Computed values

Mo (space group Im-3m), Pd on Mo's site at the ⟨100⟩ edge dislocation, Burgers vector ⟨100⟩, line along ⟨011⟩, glide plane (011), one defect per 8.9 Å of line | PBEsol | distance from Pd to its nearest atom (in the bulk) 2.76 Å | Löwdin charge of Pd (in the bulk) 0.27 e
amorphous indium gallium oxide with an atomic In:Ga ratio of 1:2, O atom (bonded to 1 In and 2 Ga; 3.53 Å from the defect) at interstitial H (charge -1; as H on metal; nearest metals Ga at 1.8 Å, In at 2.1 Å, In at 2.4 Å, In at 3.3 Å and Ga at 3.5 Å) | LAK on r2SCAN geometries (remark: such values missed their lab check; a learned potential made the glass; usually not the lowest form at this charge; includes a lasting rearrangement of the glass) | quadrupole coupling C_Q of ¹⁷O 4.92 MHz
cubic In2O3, N-Mo pair (N_O–Mo_In), charge +1, spin 1/2, on the In site with 6 O at a mean 2.19 Å, about C1 symmetry, nucleus: In with 6 O at 2.12 to 2.27 Å, 3.4 Å from the atom with the most spin | HSE06 (remark: the isotropic part lacks core polarization) | principal ¹¹⁵In hyperfine value (smallest in size) 191 MHz | principal ¹¹⁵In hyperfine value (middle in size) 191 MHz | principal ¹¹⁵In hyperfine value (largest in size) 204 MHz
As2Se3 (amorphous), one CO2 molecule, bottleneck geometry for a single cell: centre to nearest atom of the empty glass 1.62 Å, shortest guest–glass separation O···Se 3.04 Å | r2SCAN+rVV10 (remark: a learned potential made the glass) | length of the hop over the barrier 4.1 Å | largest net move of an atom of the glass in the hop over the barrier 0.7 Å | barrier of that single hop from its shallower side (at coarser settings) 0.15 eV | barrier of that single hop from its deeper side (at coarser settings) 0.36 eV
intermediate in the aqueous cleavage of the Ge-Ge bond of GeH(GeH3)2-GeH3 (a cluster model of germanium) by F⁻ with NH4⁺, 3 further explicit waters, etchant at 1 mol/L, its parts already together, direct path with no adduct; at this point: with the bond broken and a new group on the center | ωB97M-V/SMD//B3LYP-D4 | intrinsic atomic orbital charge on the central Ge 0.57 e | intrinsic atomic orbital charge on the leaving Ge -0.41 e | Ge-F Wiberg bond order (new bond) 0.47
ScAl (space group No. 221), substitutional vanadium impurity at the Sc site, chemical potentials bounded by the elemental phases or spontaneous vacancy formation, competing compounds not considered | RPBE on r2SCAN geometries (remark: not checked against measurements) | solution energy (Sc-rich, V from bulk V) 1.29 eV | solution energy (Al-rich, V from bulk V) 0.42 eV
h-BN (space group P63/mmc), Mg on B's site next to O on N's site, at the measured lattice, charge -1, spin 1/2, about Cs symmetry, nucleus: O with 2 B at 1.40 to 1.41 Å and 1 Mg at 2.01 Å, part of the defect, 3.48 Å from the atom with the most spin | HSE06 | isotropic ¹⁷O hyperfine coupling a -28.9 MHz | axial ¹⁷O hyperfine coupling b (A∥ = a + 2b) -4.35 MHz | quadrupole coupling eQVzz/h of ¹⁷O -5.93 MHz | field-gradient asymmetry η 0.70 | net spin on the atom (in its Voronoi cell) 0.036 electrons | net s spin on the atom (in its PAW sphere) 0.003 electrons
amorphous In-Ga-Zn oxide (In:Ga:Zn = 2:1:2), O atom (neighbours Ga at 1.83 Å (which has 3 O), Zn at 1.96 Å (4 O), In at 2.12 Å (5 O); 3.17 Å from the defect) at an O vacancy holding one H (charge 0; as H on metal; the missing O was bonded to 2 Ga and 1 Zn; nearest metals Ga at 1.7 Å, Zn at 1.9 Å, Ga at 2.3 Å, Zn at 3.0 Å and In at 3.4 Å) | r2SCAN (remark: a learned potential made the glass; it may ionize in a larger cell; this form is never the stable one in HSE06) | net s spin on the atom (in its PAW sphere) 0.007 electrons | net p spin on the atom (in its PAW sphere) 0.041 electrons
HfO2 (space group Pca21), Ti on Hf's site, charge +2, spin 1, about C1 symmetry, nucleus: O with 3 Hf at 2.02 to 2.22 Å, 2.66 Å from the atom with the most spin | r2SCAN on HSE06 geometries (remark: a lower, rearranged state exists; the electron may be partly the host's own; in a test radical the isotropic part was over 25% off the all-electron value) | isotropic ¹⁷O hyperfine coupling a -6.67 MHz | axial ¹⁷O hyperfine coupling b (A∥ = a + 2b) -6.02 MHz
BAs (F-43m) with C on 1.56% of the B sites (5.7×10²⁰ cm⁻³), periodic array of neutral dopants, at the undoped r2SCAN lattice, no spin-orbit coupling | HSE06 on r2SCAN geometries (remark: not checked against measurements) | Fermi level above the conduction band edge (undoped host with as many electrons in rigid bands) 0.205 eV | density of states at the Fermi level (undoped host with as many electrons in rigid bands) 4.5e+21 per eV per cm³
ZrSiO4 (amorphous), reaction Zr-O + NH3 → Zr-NH2 + H-O of one molecule with one Zr-O bond, mean of representative bonds, n = 3 | PBE0-D3(BJ) on r2SCAN+rVV10 geometries (remark: the same calculation in r2SCAN+rVV10 missed its lab check on reaction energies; a learned potential made the glass; the search is unsure in glasses with a metal; at some sites the attacked bond doesn't fully break; at some sites it includes a lasting rearrangement of the glass) | reaction energy (from the free gas and the empty glass, negative if favourable) 0.88 eV
Ru-atom interstitial in amorphous SiCN:H film material with hydrogen concentration of 21 at.%, defect charge -1, EF at mid-gap, mean over cells (lowest-energy site in each) | r2SCAN+rVV10 on r2SCAN geometries (remark: not checked against measurements; the glass is a bond-switching model; the guest binds to a flaw of the glass in some cells; the glass settled further in some cells) | solution energy (against bulk Ru) 0.17 eV
a-HfOF2, reaction HfI3* + F* + HI(g) → HfI4* + HF(g) at a top Hf atom (originally bonded to 6 F), 1.39 nm^2 surface supercell | ωB97M-V//r2SCAN+rVV10 (remark: not checked against measurements; a state may be metastable; one site of one small amorphous model) | reaction energy of the ligand's uptake 0.75 eV
Ti(CH2)(CH3)* dissociation into Ti(CH3)* and CH2* on the Si/Ti-terminated Ti5Si3(0001) surface | optB88-vdW//rev-vdW-DF2 (remark: the same calculation in rev-vdW-DF2 missed its lab check; the program warned about an electronic state) | activation barrier from the adsorbed reactant 0.05 eV
wurtzite GaN (space group P63mc), Cd on Ga's site next to Zn on Ga's site, charge 0, spin 1, about C1 symmetry, nucleus: N with 3 Ga at 1.94 to 1.95 Å and 1 Cd at 2.23 Å, 3.57 Å from the atom with the most spin | HSE06 | net p spin on the atom (in its PAW sphere) 0.340 electrons
α-quartz SiO2(0001) with 9.7 geminal silanols per nm², after 6.3 exchanges per nm² of OH for F, one impact of a neutral 25 eV Ar atom, incident along the normal, on a line that passes 0.42 Å from F at the top and 1.70 Å from H 0.1 Å below the top, slab at 0 K | r2SCAN molecular dynamics (remark: one trajectory, not a mean) | greatest depth of the Ar (below the host's highest atom, negative above it) 0.27 Å | closest approach of the projectile to any F atom 1.57 Å | closest approach of the projectile to any H atom 1.95 Å | closest approach of the projectile to any O atom 2.24 Å | closest approach of the projectile to any Si atom 2.51 Å
N3≡Ga• dangling bond near the SiO2/GaN polar-face interfaces, 0.7 Å into the GaN from interface 1, the Ga face, (0001), of GaN against SiO2, total charge 0, reaction: among the atoms of Ga• + H2S, a step that breaks Ga-O, Ga-O and S-H and forms Ga-H and Ga-S | r2SCAN (remark: one path at one site in one model; a more direct path may be much lower; the top is that of the reactants' approach, before the bond breaks; not checked against measurements) | forward barrier 0.58 eV | reverse barrier 1.72 eV
zinc-blende InP, H at an interstitial site (H_i), charge state 0, total spin 1/2, approximate point group C3v | r2SCAN on HSE06 geometries (remark: this charge is never the stable one) | net spin on all the H atoms 0.12 electrons | net spin on all the In atoms 0.48 electrons | net spin on all the P atoms 0.40 electrons
(CH3)2NNH2 on CO/Rh(111) at a precoverage of 9.9 CO/nm², cell cross-section 1.01 nm^2 | optB88-vdW//rev-vdW-DF2 (remark: the same calculation in rev-vdW-DF2 missed its lab check on clean surfaces) | adsorption energy (negative if bound) -1.66 eV | change in adsorption energy from the clean surface (positive if weaker) 0.06 eV
the aqueous oxidation of the Si-Si bond of SiF3-Si(SiH3)2GeH3 (a cluster model of SiGe) by HO2⁻, 3 further explicit waters, etchant at 1 mol/L, multistep oxidation | ωB97M-V/C-PCM//B3LYP-D4 (remark: this method missed its lab check) | Gibbs energy barrier at 25 °C (largest rise from the reactants or any minimum reached first) 37.7 kJ/mol | log10 of the Eyring rate per bond in s⁻¹ (25 °C, 1 mol/L of etchant) 6.2
Ge(111) whose top-layer Ge atoms each carry one F, etch step (*Ge)3GeF + H2O(g) → (*Ge)3Ge(OH) + HF(g) (H2O replacing F), 1.25 nm^2 surface supercell | r2SCAN+rVV10 (remark: not checked against measurements) | adsorption energy before reaction (negative if bound) -0.57 eV | reaction energy (from the separated reactants to the separated products) 0.14 eV | reaction energy (from the separated reactants to the adsorbed products, before desorption) -0.35 eV | desorption energy of the gaseous product 0.49 eV
aqueous-phase reaction Si(CH2OH)(OH)2-OSiH3 + H3PO4 breaking the Si-O bond (cluster model of a low-k film or silane monolayer), associative attack at 1 molar etchant, with 3 more water molecules included explicitly | ωB97M-V/SMD//B3LYP-D4 (remark: this method missed its lab check) | electronic energy of the reactant complex relative to the separated reactants -62.9 kJ/mol | electronic energy of the first transition state relative to the separated reactants (Si-O forms) -27.7 kJ/mol | electronic energy of the first intermediate relative to the separated reactants (adduct) -34.1 kJ/mol | electronic energy of the second transition state relative to the separated reactants (H transfer) -12.3 kJ/mol | electronic energy of the second intermediate relative to the separated reactants (adduct) -22.8 kJ/mol | electronic energy of the third transition state relative to the separated reactants (Si-O breaks) -14.5 kJ/mol
vacancy-compensated, anion-doped Pca2₁ Hf0.5Zr0.5O2 with N on 3.12% of anion sites and 1.56% of O sites empty, epitaxial constraint: polar phase (111), biaxial strain 0%, orientation of lowest energy for this phase, 1 SQS, Hf16Zr16O61N2 | r2SCAN+rVV10 (remark: not checked against measurements) | shortest edge of the pseudocubic cell 5.043 Å | middle edge of the pseudocubic cell 5.081 Å | longest edge of the pseudocubic cell 5.255 Å
reaction HfI4* + SiCl3* → HfI3* + SiCl3I* on Si-terminated HfSi(210) (axes b < c < a) | rev-vdW-DF2 (remark: close to its periodic image, so may depend on the cell's size; the barrier may be too low, as DFT didn't follow the whole path; a much lower path may exist) | Hf-I distance in the transition state (breaking bond) 4.79 Å | I-Si distance in the transition state (forming bond) 2.94 Å | magnitude of the transition state's imaginary frequency (rigid slab) 23 cm-1 | net Bader charge on the adsorbate in the transition state -1.01 e | zero-point correction to the forward barrier 0.00 eV
amorphous indium zinc oxide with an atomic In:Zn ratio of 2:1, O atom (bonded to 1 In and 3 Zn; 3.61 Å from the defect) at interstitial H (charge +1; as a hydroxyl; nearest metals In at 2.6 Å, In at 2.7 Å, In at 2.7 Å, Zn at 2.8 Å and In at 2.9 Å) | HSE06 on r2SCAN geometries (remark: such values missed their lab check; a learned potential made the glass; includes a lasting rearrangement of the glass) | quadrupole coupling C_Q of ¹⁷O -3.00 MHz
zinc-blende SiC, substitutional Cu impurity at the C site (Cu_C), neutral defect with 3 unpaired electrons | HSE06 (remark: its small supercell probably lowers the symmetry; from a small supercell, whose images affect the defect strongly) | on-site force constant of Cu (softest direction) 17.4 eV/Å² | on-site force constant of Cu (intermediate direction) 17.5 eV/Å² | on-site force constant of Cu (stiffest direction) 17.5 eV/Å²
amorphous In-Ga-Zn oxide (In:Ga:Zn = 2:3:1), O atom (bonded to 1 In, 1 Ga and 1 Zn; 2.77 Å from the defect) at an O vacancy holding two H (charge 0; as two H on metals; the missing O was bonded to 1 In and 2 Ga; nearest metals Ga at 2.0 Å, In at 2.1 Å, Ga at 2.5 Å, In at 3.0 Å and Ga at 3.4 Å) | r2SCAN (remark: such values missed their lab check; a learned potential made the glass) | quadrupole coupling C_Q of ¹⁷O 3.21 MHz | field-gradient asymmetry η 0.62
cleavage of the Si–N bond of the silicon nitride cluster model Si(NH2)2(OH)-NHSiH3 by HF in aqueous solution, associative attack at 1 molar etchant, with 2 more water molecules included explicitly | LC-ωPBE-D3(BJ)/SMD//B3LYP-D4 (remark: this method missed its lab check) | Gibbs energy of the reactant complex relative to the separated reactants (25 °C) -4.7 kJ/mol | Gibbs energy of the first transition state relative to the separated reactants (Si-O forms, 25 °C) 13.8 kJ/mol | Gibbs energy of the first intermediate relative to the separated reactants (adduct, 25 °C) -4.1 kJ/mol | Gibbs energy of the second intermediate relative to the separated reactants (adduct, 25 °C) -13.0 kJ/mol | Gibbs energy of the third intermediate relative to the separated reactants (adduct, 25 °C) -38.3 kJ/mol | Gibbs energy of the fourth transition state relative to the separated reactants (Si-F forms, 25 °C) 1.3 kJ/mol
short-circuited Rh(111)/Hf0.5Zr0.5O2(111)/Rh(111) capacitor with the film in the ferroelectric Pca2_1 phase, 6 cation planes thick, ordered alloy, fcc Rh strained to fit the film, abrupt single-domain model, polarization counted from cubic fluorite, with 1/2 O added for each outermost cation at its top interface, polarized away from the top interface | RPBE on r2SCAN+rVV10 geometries (remark: not checked against measurements) | out-of-plane electric field in the film (negative if it opposes the polarization) -2.5 MV/cm
charge-compensated Al/Gd co-doped polar orthorhombic Hf0.5Zr0.5O2 (Pca2_1) with Al on 3.12% and Gd on 3.12% of cation sites and vacancies on 1.56% of O sites, no applied stress, one SQS realization with cell contents Hf15Zr15AlGdO63 | HSE06 (remark: not checked against measurements) | mean optical permittivity 4.45
free-standing (111) slab of monoclinic (P21/c) Hf0.5Zr0.5O2 with 6 cation layers, alternating Hf/Zr cation planes, unpassivated, 1 Sr_Hf + 1 V_O per 49 Å² surface cell, dopants in the top cation layer | r2SCAN on r2SCAN+rVV10 geometries (remark: the same calculation in r2SCAN+rVV10 missed its lab check) | segregation energy from the film's middle (negative if favorable) -2.161 eV per Sr
elementary step SiH3CH3* → CH3* + SiH3* on NiSi(111) (Ni/Si termination) precovered with 6.9 Cl per nm², cell cross-section 1.16 nm^2 | rev-vdW-DF2 (remark: the barrier may be too high, as the path starts above the reactants' lowest state; the saddle has no imaginary mode on a rigid slab; the layer rearranges into a higher form than its reference, and a lower one may exist) | C-Si distance in the transition state (breaking bond) 2.45 Å | net Bader charge on the adsorbate in the transition state -0.20 e | zero-point correction to the forward barrier -0.02 eV